Calculated properties

Formula & Case & Theory & Remark & Common logarithm of an upper bound on the high-pressure-limit rate constant in s⁻¹ at 200 °C & Common logarithm of an upper bound on the high-pressure-limit rate constant in s⁻¹ at 300 °C & Common logarithm of an upper bound on the high-pressure-limit rate constant in s⁻¹ at 400 °C \\
\hline
gas-phase reaction Ge(NH2)4 → Ge(NH2)3 + NH2 & - & a collision-limit estimate on ωB97M(2)//PBE0-D3(BJ) & not checked against measurements & -22.3 & -15.1 & -10.0 \\
gas-phase reaction Ni(MeCp)(allyl) → Ni(MeCp) + allyl & - & a collision-limit estimate on ωB97M-V//PBE0-D3(BJ) & not checked against measurements; unsure, as CCSD(T) disagrees & -11.7 & -6.2 & -2.3 \\
gas-phase reaction ZnMe(StBu) → ZnMe + StBu & - & a collision-limit estimate on CCSD(T)//PBE0-D3(BJ) & not checked against measurements & -20.8 & -14.0 & -9.2 \\
the gas-phase reaction Hf(NCO)4 → Hf(NCO)3 + NCO & - & a collision-limit estimate on ωB97M(2)//PBE0-D3(BJ) & not checked against measurements & -39.2 & -29.0 & -21.8 \\
gas-phase reaction Zr(NEt2)4 → Zr(NEt2)3 + NEt2 & - & a collision-limit estimate on r2SCAN-D4//PBE0-D3(BJ) & not checked against measurements & -16.5 & -10.0 & -5.4 \\
gas-phase reaction ZrF3 → ZrF2 + F & - & a collision-limit estimate on ωB97M(2)//PBE0-D3(BJ) & not checked against measurements; a ground state's spin is unsure & -57.0 & -44.1 & -35.0 \\
gas-phase reaction Ti(NH2)3(NMe2) → Ti(NH2)2(NMe2) + NH2 & - & a collision-limit estimate on CCSD(T)//PBE0-D3(BJ) & not checked against measurements & -22.6 & -15.5 & -10.5 \\
gas-phase reaction NiCl2(cod) → NiCl(cod) + Cl & cod: 1,5-cyclooctadiene & a collision-limit estimate on ωB97M-V//PBE0-D3(BJ) & not checked against measurements; unsure, as CCSD(T) disagrees; a ground state's spin is unsure & -12.5 & -7.4 & -3.8 \\